Simulation summary

Calculations on Y2WMoGe2C (Cm) (-3% uniaxial strain along [001]) with MGGAC (remark: doubtful: the average over energy may be far from the value at the Fermi level itself, and can even change the other way) yield a DOS within ~0.2 eV of EF of 0.262 states/eV per atom.